Crystal  Space group  Case  Theory  Remark  Result  measured
monoclinic CuCo4Ru  C2/m, no. 12  -1.2% uniaxial strain along [100]  DFT (PBE)  -  average DOS within approximately ±0.2 eV of the Fermi level 1.280 states/eV per atom; spin polarisation in the vicinity of the Fermi level -33.84 %; largest atomic spin magnetic moment 1.525 μ_B; ΔE vs. the undeformed cell 1.593 meV atom⁻¹; uniaxial stress σ (positive in tension) -3.792 GPa  -
hexagonal SnV6Ge  P-6m2, no. 187  -  DFT (PBE)  -  average DOS within approximately ±0.2 eV of the Fermi level 1.228 states/eV per atom  -
hexagonal MoW4N5  P-6m2, no. 187  +3% uniaxial strain along [0001], other dimensions held  DFT (PBE)  -  average DOS within approximately ±0.2 eV of the Fermi level 0.586 states/eV per atom  -
trigonal TiZrCl6  P-31m, no. 162  -  rev-vdW-DF2  -  average DOS within approximately ±0.2 eV of the Fermi level 0.519 states/eV per atom; spin polarisation in the vicinity of the Fermi level 78.81 %; largest atomic spin magnetic moment 0.498 μ_B  -
cubic Y4PSe3  Pm-3m, no. 221  -  DFT-LDA  doubtful  average DOS within approximately ±0.2 eV of the Fermi level 0.454 states/eV per atom  -
tetragonal Pt2GeSi2  I4/mmm, no. 139  -  DFT (PBEsol)  -  average DOS within approximately ±0.2 eV of the Fermi level 0.255 states/eV per atom  -
rhombohedral Hg2STe  R3m, no. 160  +1.5% uniaxial strain along [11-20], other dimensions held  TPSS  -  average DOS within approximately ±0.2 eV of the Fermi level 0.055 states/eV per atom  -
hexagonal iron palladium (FePd)  P63/mmc, no. 194  -  TPSS  -  average DOS within approximately ±0.2 eV of the Fermi level 0.773 states/eV per atom; average v_F 3.768 10⁵ m/s; spin polarisation in the vicinity of the Fermi level -64.31 %; largest atomic spin magnetic moment 2.889 μ_B  FePd (CuAu (L1_0) type, ordered, P4/mmm): ordered moment = 2.9 μB (for Fe, extrapolated to 0 K, neutron diffraction and magnetization)
rhombohedral Ni2CoRu  R3m, no. 160  -  DFT-LDA  -  average DOS within approximately ±0.2 eV of the Fermi level 1.410 states/eV per atom; spin polarisation in the vicinity of the Fermi level -23.30 %; largest atomic spin magnetic moment 1.552 μ_B  -
hexagonal Hf3C2  P63/mmc, no. 194  at 3 GPa  LDA (VWN)  -  average DOS within approximately ±0.2 eV of the Fermi level 0.263 states/eV per atom  -
hexagonal Ga2MnSiO6  P-6m2, no. 187  on the lattice of MnGa2GeO6  DFT (PBEsol)  -  average DOS within approximately ±0.2 eV of the Fermi level 0.121 states/eV per atom; spin polarisation in the vicinity of the Fermi level 5.80 %; largest atomic spin magnetic moment 3.972 μ_B  -
orthorhombic NiRuGe2  Pmc21, no. 26  -  DFT-LDA  doubtful  average DOS within approximately ±0.2 eV of the Fermi level 0.203 states/eV per atom  -